Relaxed structures from a DFT study of the reaction InCH3(g) → InCH3* (adsorption of a growth species) on H-covered InN(000-1)

They can include metastable forms and reference structures, such as a clean host or a free molecule. Learned potentials proposed many of the starting structures, and made any amorphous part.

A slab (H27In48N51), relaxed in r2SCAN+rVV10 with the first 45 atoms held:
126
Lattice="12.2549 0 0 -6.1275 10.6131 0 0 0 30" pbc="T T F"
H 3.659 0.852 6
H 9.687 2.743 6
H -1.092 3.481 6
H -2.468 4.389 6
H 3.56 6.281 6
H 5.036 7.019 6
H 3.659 7.927 6
H -2.567 9.818 6
H -1.092 10.556 6
N 4.085 0 6.337
N -2.042 3.538 6.337
N 4.085 7.075 6.337
H 10.213 0 6.707
H 1.021 1.769 6.707
H 7.149 1.769 6.707
H 4.085 3.538 6.707
H 1.021 5.307 6.707
H 7.149 5.307 6.707
H -2.043 7.075 6.707
H -5.106 8.844 6.707
H 1.021 8.844 6.707
In 4.085 0 8.457
In 10.213 0 8.457
In 1.021 1.769 8.457
In 7.149 1.769 8.457
In -2.042 3.538 8.457
In 4.085 3.538 8.457
In 1.021 5.307 8.457
In 7.149 5.307 8.457
In -2.043 7.075 8.457
In 4.085 7.075 8.457
In -5.106 8.844 8.457
In 1.021 8.844 8.457
N 2.042 0 9.145
N 8.17 0 9.145
N -1.021 1.769 9.145
N 5.106 1.769 9.145
N 2.042 3.538 9.145
N 8.17 3.538 9.145
N -1.021 5.307 9.145
N 5.106 5.307 9.145
N -4.085 7.075 9.145
N 2.042 7.075 9.145
N -1.021 8.844 9.145
N 5.106 8.844 9.145
In 2.05 0 11.307
In 8.17 0 11.29
In -1.025 1.776 11.307
In 5.103 1.762 11.307
In 2.043 3.538 11.29
In 8.178 3.538 11.307
In -1.025 5.3 11.307
In 5.103 5.313 11.307
In -4.085 7.076 11.29
In 2.05 7.076 11.307
In 5.103 8.838 11.307
In -1.025 8.851 11.307
N 4.085 0 12.025
N 10.214 0 12
N 1.021 1.768 12
N 7.148 1.77 12
N -2.042 3.538 12.025
N 4.086 3.538 12
N 1.021 5.308 12
N 7.148 5.306 12
N -2.041 7.076 12
N 4.085 7.076 12.025
N -5.107 8.845 12
N 1.021 8.844 12
In 4.085 0 14.188
In 10.224 0 14.152
In 1.016 1.759 14.152
In 7.143 1.779 14.152
In -2.042 3.538 14.188
In 4.096 3.538 14.152
In 1.016 5.316 14.152
In 7.143 5.297 14.152
In -2.031 7.076 14.152
In 4.085 7.076 14.188
In 1.016 8.835 14.152
In -5.112 8.854 14.152
N 2.032 0 14.873
N 8.17 0 14.862
N -1.016 1.76 14.873
N 5.111 1.778 14.873
N 2.043 3.538 14.862
N 8.16 3.538 14.873
N -1.016 5.316 14.873
N 5.111 5.298 14.873
N -4.085 7.076 14.862
N 2.032 7.075 14.873
N -1.016 8.835 14.873
N 5.111 8.853 14.873
In 2.122 0 17.039
In 8.17 0 16.991
In 5.067 1.7 17.039
In -1.061 1.838 17.039
In 2.043 3.538 16.991
In 8.25 3.538 17.039
In -1.061 5.238 17.039
In 5.067 5.376 17.038
In -4.085 7.076 16.991
In 2.122 7.075 17.039
In 5.066 8.775 17.039
In -1.061 8.914 17.039
N 4.085 0 17.747
N 10.218 0 17.667
N 1.019 1.765 17.666
N 7.147 1.773 17.666
N -2.042 3.538 17.747
N 4.09 3.538 17.666
N 1.019 5.311 17.666
N 7.146 5.303 17.666
N -2.038 7.076 17.666
N 4.085 7.075 17.747
N -5.108 8.849 17.666
N 1.019 8.84 17.666
H 10.197 0 18.688
H 1.029 1.782 18.688
H 7.157 1.756 18.688
H 4.07 3.538 18.688
H 1.029 5.294 18.688
H 7.156 5.32 18.688
H -2.057 7.075 18.688
H -5.098 8.831 18.688
H 1.029 8.858 18.688

A slab (CH30In49N51), relaxed in r2SCAN+rVV10 with the first 45 atoms held:
131
Lattice="12.2549 0 0 -6.1275 10.6131 0 0 0 30" pbc="T T F"
H 3.659 0.852 6
H 9.687 2.743 6
H -1.092 3.481 6
H -2.468 4.389 6
H 3.56 6.281 6
H 5.036 7.019 6
H 3.659 7.927 6
H -2.567 9.818 6
H -1.092 10.556 6
N 4.085 0 6.337
N -2.042 3.538 6.337
N 4.085 7.075 6.337
H 10.213 0 6.707
H 1.021 1.769 6.707
H 7.149 1.769 6.707
H 4.085 3.538 6.707
H 1.021 5.307 6.707
H 7.149 5.307 6.707
H -2.043 7.075 6.707
H -5.106 8.844 6.707
H 1.021 8.844 6.707
In 4.085 0 8.457
In 10.213 0 8.457
In 1.021 1.769 8.457
In 7.149 1.769 8.457
In -2.042 3.538 8.457
In 4.085 3.538 8.457
In 1.021 5.307 8.457
In 7.149 5.307 8.457
In -2.043 7.075 8.457
In 4.085 7.075 8.457
In -5.106 8.844 8.457
In 1.021 8.844 8.457
N 2.042 0 9.145
N 8.17 0 9.145
N -1.021 1.769 9.145
N 5.106 1.769 9.145
N 2.042 3.538 9.145
N 8.17 3.538 9.145
N -1.021 5.307 9.145
N 5.106 5.307 9.145
N -4.085 7.075 9.145
N 2.042 7.075 9.145
N -1.021 8.844 9.145
N 5.106 8.844 9.145
In 2.051 0.001 11.308
In 8.17 0 11.29
In -1.025 1.776 11.308
In 5.102 1.761 11.308
In 2.043 3.538 11.289
In 8.178 3.537 11.308
In -1.026 5.3 11.308
In 5.105 5.31 11.304
In -4.084 7.075 11.29
In 2.046 7.076 11.305
In 5.104 8.84 11.304
In -1.026 8.852 11.308
N 4.085 0 12.03
N 10.214 -0.001 12.001
N 1.021 1.769 12.001
N 7.148 1.769 12
N -2.042 3.538 12.028
N 4.086 3.538 12.001
N 1.021 5.307 12.001
N 7.148 5.306 12.002
N -2.042 7.076 12.001
N 4.085 7.075 12.014
N -5.108 8.845 12.001
N 1.021 8.844 12.001
In 4.085 0 14.195
In 10.219 0.004 14.152
In 1.016 1.76 14.154
In 7.143 1.78 14.153
In -2.042 3.538 14.193
In 4.093 3.535 14.153
In 1.013 5.31 14.152
In 7.149 5.298 14.154
In -2.03 7.077 14.155
In 4.085 7.073 14.166
In 1.012 8.842 14.153
In -5.107 8.852 14.151
N 8.17 0.002 14.866
N -1.015 1.757 14.875
N 5.111 1.781 14.878
N 2.043 3.537 14.87
N 8.159 3.538 14.874
N -1.015 5.317 14.876
N 5.107 5.304 14.873
N -4.084 7.077 14.866
N 2.039 7.076 14.862
N -1.016 8.836 14.88
N 5.106 8.845 14.872
N -4.099 10.612 14.876
In 2.12 0.002 17.043
In 8.167 0.006 16.999
In 5.069 1.702 17.046
In -1.057 1.839 17.043
In 2.043 3.536 17.001
In 8.253 3.535 17.043
In -1.063 5.24 17.046
In 5.096 5.352 17.024
In -4.078 7.074 16.999
In 2.072 7.085 17.009
In 5.083 8.802 17.016
In -1.065 8.917 17.053
N 4.08 0.006 17.741
N 1.02 1.764 17.673
N 7.146 1.777 17.672
N -2.039 3.536 17.738
N 4.092 3.547 17.675
N 1.022 5.312 17.661
N 7.156 5.3 17.656
N -2.036 7.077 17.674
N 4.072 7.073 17.743
N 1.016 8.848 17.652
N 7.143 8.846 17.672
N 4.092 10.61 17.666
H 1.028 1.78 18.695
H 7.158 1.76 18.693
H 4.084 3.542 18.697
H 1.039 5.334 18.684
H 7.151 5.323 18.678
H -2.056 7.073 18.695
H 1.072 8.819 18.674
H 7.154 8.831 18.693
H 4.067 10.603 18.688
In 3.697 7.188 19.982
H 6.476 6.841 20.071
H 5.705 5.259 20.343
C 5.678 6.322 20.615
H 5.877 6.4 21.686

A slab (CH30In49N51), relaxed in r2SCAN+rVV10 with the first 45 atoms held:
131
Lattice="12.2549 0 0 -6.1275 10.6131 0 0 0 30" pbc="T T F"
H 3.659 0.852 6
H 9.687 2.743 6
H -1.092 3.481 6
H -2.468 4.389 6
H 3.56 6.281 6
H 5.036 7.019 6
H 3.659 7.927 6
H -2.567 9.818 6
H -1.092 10.556 6
N 4.085 0 6.337
N -2.042 3.538 6.337
N 4.085 7.075 6.337
H 10.213 0 6.707
H 1.021 1.769 6.707
H 7.149 1.769 6.707
H 4.085 3.538 6.707
H 1.021 5.307 6.707
H 7.149 5.307 6.707
H -2.043 7.075 6.707
H -5.106 8.844 6.707
H 1.021 8.844 6.707
In 4.085 0 8.457
In 10.213 0 8.457
In 1.021 1.769 8.457
In 7.149 1.769 8.457
In -2.042 3.538 8.457
In 4.085 3.538 8.457
In 1.021 5.307 8.457
In 7.149 5.307 8.457
In -2.043 7.075 8.457
In 4.085 7.075 8.457
In -5.106 8.844 8.457
In 1.021 8.844 8.457
N 2.042 0 9.145
N 8.17 0 9.145
N -1.021 1.769 9.145
N 5.106 1.769 9.145
N 2.042 3.538 9.145
N 8.17 3.538 9.145
N -1.021 5.307 9.145
N 5.106 5.307 9.145
N -4.085 7.075 9.145
N 2.042 7.075 9.145
N -1.021 8.844 9.145
N 5.106 8.844 9.145
In 2.047 -0.001 11.304
In 8.17 0 11.29
In -1.026 1.776 11.308
In 5.105 1.766 11.304
In 2.042 3.538 11.29
In 8.179 3.538 11.308
In -1.025 5.299 11.308
In 5.102 5.314 11.308
In -4.085 7.075 11.29
In 2.051 7.075 11.308
In -1.024 8.848 11.304
In 5.102 8.837 11.308
N 4.085 0.001 12.014
N 10.213 0 12.001
N 1.021 1.768 12
N 7.149 1.77 12.001
N -2.042 3.538 12.03
N 4.086 3.538 12.001
N 1.021 5.307 12.001
N 7.148 5.306 12.001
N -2.042 7.076 12.002
N 4.085 7.076 12.03
N -5.106 8.845 12.002
N 1.02 8.844 12
In 4.088 0.004 14.166
In 1.015 1.764 14.15
In 7.149 1.778 14.152
In -2.042 3.538 14.195
In 4.093 3.543 14.152
In 1.013 5.316 14.154
In 7.142 5.295 14.155
In -2.037 7.07 14.153
In 4.084 7.076 14.195
In 1.02 8.836 14.15
In 7.141 8.846 14.153
In 4.098 10.611 14.154
N 2.041 0 14.868
N -1.013 1.757 14.875
N 5.109 1.774 14.87
N 2.041 3.538 14.866
N 8.159 3.537 14.878
N -1.016 5.317 14.879
N 5.111 5.296 14.878
N 2.028 7.077 14.876
N 8.169 7.073 14.867
N -1.021 8.843 14.869
N 5.113 8.854 14.88
N 2.043 10.612 14.865
In 5.088 1.736 17.023
In 11.194 1.832 17.043
In 2.039 3.54 16.996
In 8.251 3.538 17.048
In 5.066 5.376 17.048
In 2.117 7.072 17.043
In 8.165 7.066 17.001
In -1.053 8.875 17.013
In -4.045 10.6 17.011
In 2.047 10.611 16.996
In -1.061 5.234 17.05
In 5.063 8.772 17.051
N 4.087 0.005 17.742
N 1.026 1.758 17.669
N 7.15 1.768 17.665
N 4.084 3.538 17.665
N 10.215 3.531 17.74
N 1.017 5.309 17.673
N 7.143 5.296 17.673
N -2.04 7.072 17.66
N 4.077 7.074 17.74
N 1.01 8.843 17.669
N 7.144 8.843 17.658
N 4.09 10.611 17.672
H 10.199 0.001 18.694
H 1.028 1.765 18.691
H 7.147 1.759 18.686
H 4.079 3.529 18.687
H 1.029 5.294 18.695
H 7.152 5.313 18.695
H -2.068 7.116 18.681
H -5.056 8.845 18.679
H 1.017 8.849 18.692
H 5.372 2.204 19.864
In -2.23 10.351 19.985
C 4.996 1.582 20.684
H 5.849 1.296 21.309
H 4.34 2.201 21.305

A slab (CH30In49N51), relaxed in r2SCAN+rVV10 with the first 45 atoms held:
131
Lattice="12.2549 0 0 -6.1275 10.6131 0 0 0 30" pbc="T T F"
H 3.659 0.852 6
H 9.687 2.743 6
H -1.092 3.481 6
H -2.468 4.389 6
H 3.56 6.281 6
H 5.036 7.019 6
H 3.659 7.927 6
H -2.567 9.818 6
H -1.092 10.556 6
N 4.085 0 6.337
N -2.042 3.538 6.337
N 4.085 7.075 6.337
H 10.213 0 6.707
H 1.021 1.769 6.707
H 7.149 1.769 6.707
H 4.085 3.538 6.707
H 1.021 5.307 6.707
H 7.149 5.307 6.707
H -2.043 7.075 6.707
H -5.106 8.844 6.707
H 1.021 8.844 6.707
In 4.085 0 8.457
In 10.213 0 8.457
In 1.021 1.769 8.457
In 7.149 1.769 8.457
In -2.042 3.538 8.457
In 4.085 3.538 8.457
In 1.021 5.307 8.457
In 7.149 5.307 8.457
In -2.043 7.075 8.457
In 4.085 7.075 8.457
In -5.106 8.844 8.457
In 1.021 8.844 8.457
N 2.042 0 9.145
N 8.17 0 9.145
N -1.021 1.769 9.145
N 5.106 1.769 9.145
N 2.042 3.538 9.145
N 8.17 3.538 9.145
N -1.021 5.307 9.145
N 5.106 5.307 9.145
N -4.085 7.075 9.145
N 2.042 7.075 9.145
N -1.021 8.844 9.145
N 5.106 8.844 9.145
In 2.046 0 11.303
In 5.106 1.766 11.303
In 11.227 1.776 11.305
In 2.038 3.546 11.282
In 8.184 3.542 11.3
In -1.023 5.308 11.311
In 5.104 5.316 11.305
In -4.077 7.07 11.289
In 2.043 7.078 11.311
In -1.022 8.846 11.302
In 5.097 8.835 11.3
In 2.044 10.604 11.289
N 4.086 -0.001 12.017
N 1.023 1.775 12
N 7.156 1.771 11.99
N -2.038 3.542 12.034
N 4.08 3.54 11.999
N 1.021 5.308 12.026
N 7.149 5.304 12.01
N -2.038 7.082 12.031
N 4.08 7.075 12.034
N 1.015 8.844 12.031
N 7.145 8.84 11.991
N 4.089 10.612 12.01
In 1.018 1.785 14.137
In 7.19 1.777 14.127
In 4.071 3.547 14.136
In 7.12 8.812 14.128
In -2.032 3.552 14.189
In 1.01 5.324 14.176
In 7.154 5.282 14.157
In -2.032 7.092 14.185
In 4.065 7.074 14.189
In 1 8.843 14.185
In -2.038 10.604 14.157
In 4.102 10.597 14.158
N 5.125 1.783 14.818
N -4.108 10.603 14.819
N 8.179 -0.001 14.892
N -1.003 1.756 14.88
N 2.042 3.536 14.944
N 8.175 3.531 14.909
N -1.019 5.327 14.917
N 5.106 5.283 14.879
N 2.021 7.083 14.917
N 8.164 7.065 14.891
N 5.107 8.835 14.909
N -1.036 8.868 14.975
In 5.22 1.765 16.91
In -4.134 10.516 16.911
In -1.043 1.833 17.017
In 5.066 5.364 17.013
In 8.16 7.028 17.016
In 2.092 10.6 17.017
In 8.307 3.531 17.07
In 1.995 3.622 17.06
In -1.07 5.265 17.078
In 2.105 7.099 17.077
In 5.046 8.725 17.071
In -1.068 8.93 17.132
N 4.004 0.146 17.74
N 7.2 1.763 17.709
N 7.125 5.25 17.702
N -2.06 7.102 17.746
N 7.131 8.798 17.708
N 1.01 8.875 17.747
N 4.148 10.607 17.702
N -1.98 3.522 17.806
N 0.991 5.363 17.76
N 4.07 7.015 17.806
N 1.196 1.738 17.919
N 4.019 3.361 17.931
H 10.248 0.015 18.725
H 7.159 1.751 18.73
H 7.12 5.284 18.724
H -5.092 8.828 18.729
H 0.678 1.766 18.807
H 4.26 3.845 18.806
H 0.997 5.353 18.783
H -2.094 7.064 18.768
H 1.06 8.886 18.769
In 3.226 1.493 19.189
C 2.971 1.913 21.288
H 2.039 2.463 21.422
H 3.802 2.523 21.641
H 2.933 0.987 21.86

A slab (CH30In49N51), relaxed in r2SCAN+rVV10 with the first 45 atoms held:
131
Lattice="12.2549 0 0 -6.1275 10.6131 0 0 0 30" pbc="T T F"
H 3.659 0.852 6
H 9.687 2.743 6
H -1.092 3.481 6
H -2.468 4.389 6
H 3.56 6.281 6
H 5.036 7.019 6
H 3.659 7.927 6
H -2.567 9.818 6
H -1.092 10.556 6
N 4.085 0 6.337
N -2.042 3.538 6.337
N 4.085 7.075 6.337
H 10.213 0 6.707
H 1.021 1.769 6.707
H 7.149 1.769 6.707
H 4.085 3.538 6.707
H 1.021 5.307 6.707
H 7.149 5.307 6.707
H -2.043 7.075 6.707
H -5.106 8.844 6.707
H 1.021 8.844 6.707
In 4.085 0 8.457
In 10.213 0 8.457
In 1.021 1.769 8.457
In 7.149 1.769 8.457
In -2.042 3.538 8.457
In 4.085 3.538 8.457
In 1.021 5.307 8.457
In 7.149 5.307 8.457
In -2.043 7.075 8.457
In 4.085 7.075 8.457
In -5.106 8.844 8.457
In 1.021 8.844 8.457
N 2.042 0 9.145
N 8.17 0 9.145
N -1.021 1.769 9.145
N 5.106 1.769 9.145
N 2.042 3.538 9.145
N 8.17 3.538 9.145
N -1.021 5.307 9.145
N 5.106 5.307 9.145
N -4.085 7.075 9.145
N 2.042 7.075 9.145
N -1.021 8.844 9.145
N 5.106 8.844 9.145
In 2.051 0.001 11.308
In 8.17 0 11.29
In -1.025 1.776 11.308
In 5.103 1.762 11.307
In 2.042 3.538 11.29
In 8.179 3.537 11.307
In -1.026 5.299 11.308
In 5.104 5.311 11.304
In -4.084 7.076 11.29
In 2.047 7.075 11.305
In 5.105 8.841 11.304
In -1.026 8.851 11.308
N 4.086 0 12.028
N 10.214 0 12.002
N 1.021 1.769 12
N 7.149 1.769 12.001
N -2.043 3.538 12.03
N 4.086 3.539 12.002
N 1.021 5.308 12.002
N 7.147 5.306 12.001
N -2.042 7.075 12.001
N 4.085 7.076 12.015
N -5.107 8.845 12.002
N 1.021 8.844 12.001
In 4.086 0.001 14.192
In 10.221 0.003 14.153
In 1.015 1.759 14.154
In 7.143 1.779 14.153
In -2.043 3.538 14.194
In 4.091 3.533 14.152
In 1.012 5.309 14.153
In 7.149 5.299 14.151
In -2.03 7.073 14.154
In 4.085 7.079 14.166
In 1.014 8.841 14.152
In -5.106 8.854 14.154
N 2.032 0.001 14.874
N 8.171 0.001 14.869
N -1.016 1.758 14.879
N 5.113 1.781 14.877
N 2.043 3.536 14.867
N 8.156 3.539 14.877
N -1.016 5.315 14.88
N 5.107 5.306 14.872
N -4.084 7.074 14.865
N 2.04 7.075 14.864
N -1.014 8.834 14.875
N 5.108 8.848 14.873
In 2.126 0.004 17.043
In 8.17 0.001 17.001
In 5.07 1.698 17.045
In -1.06 1.836 17.048
In 2.039 3.533 17
In 8.247 3.536 17.043
In 5.082 5.348 17.015
In -4.079 7.077 16.997
In 2.074 7.065 17.012
In 5.095 8.8 17.025
In -1.062 8.91 17.044
In -1.066 5.234 17.052
N 4.089 0 17.739
N 1.018 1.761 17.672
N 7.148 1.773 17.673
N 4.092 3.54 17.664
N 10.206 3.531 17.743
N 1.014 5.304 17.653
N 7.142 5.306 17.671
N -2.037 7.073 17.673
N 4.074 7.078 17.746
N 1.022 8.838 17.662
N -5.099 8.851 17.655
N 4.092 10.604 17.676
H 1.03 1.778 18.693
H 7.159 1.758 18.695
H 4.064 3.549 18.686
H 1.072 5.327 18.675
H 7.153 5.322 18.692
H -2.058 7.078 18.694
H 1.032 8.824 18.685
H 7.152 8.828 18.676
H 4.083 10.606 18.698
In 3.745 6.888 19.986
H 6.524 7.293 20.12
H 5.709 8.868 20.281
C 5.7 7.822 20.614
H 5.875 7.81 21.691
